hafnium nitride (P6_3/mmc) was studied in r²SCAN, where its shear modulus μ equals 190 GPa and its E equals 464 GPa. Measurements on HfN (NaCl type, Fm-3m) find a Young's modulus of 464 GPa. Measurements on HfN (rock salt, Fm-3m) find a shear modulus of 174 GPa.

LaCr2Si2 (I4/mmm) was studied in r²SCAN, where its shear modulus μ equals 66 GPa and its E equals 160 GPa.

B6S (Pbcm) was studied in r²SCAN+rVV10, where its shear modulus μ equals 148 GPa and its E equals 337 GPa.

Within r²SCAN, MnCoGa (Pnma) is found to have a shear modulus μ of 74 GPa and an E of 186 GPa.

Within r²SCAN, ErCrCoSi2 (Cmme) is found to have a shear modulus μ of 76 GPa and an E of 189 GPa.

Mn2IrPtAlSi (P2_1/m) was studied in r²SCAN, where its shear modulus μ equals 60 GPa and its E equals 157 GPa.

Within r²SCAN, orthorhombic dimanganese boride is found to have a shear modulus μ of 181 GPa and an E of 428 GPa.

LiNi2B2 (P4/mbm) was studied in GGA-PBEsol, where its shear modulus μ equals 100 GPa and its E equals 259 GPa.

Within r²SCAN+U, NiAl3O4(OH)4 (Pmn2_1) is found to have a shear modulus μ of 99 GPa and an E of 242 GPa.

Within r²SCAN, Co6Ni6H5 (P-3m1) is found to have a shear modulus μ of 84 GPa and an E of 224 GPa.

YMn2GaGe (I4mm) was studied in r²SCAN, where its shear modulus μ equals 53 GPa and its E equals 132 GPa.

Y8MnFe4Sc2GaO24 (I4_1) was studied in r²SCAN, where its shear modulus μ equals 65 GPa and its E equals 170 GPa.

CoNiSi4 (P4/mmm) was studied in r²SCAN, where its shear modulus μ equals 88 GPa and its E equals 228 GPa.

Within r²SCAN+rVV10, TlBiTeSe (R-3m) is found to have a shear modulus μ of 21 GPa and an E of 54 GPa.

Within r²SCAN, strontium carbide (R-3m) is found to have a shear modulus μ of 21 GPa and an E of 57 GPa.

Within r²SCAN+U, Mn3TiTc2O9 (Cc) is found to have a shear modulus μ of 83 GPa and an E of 220 GPa.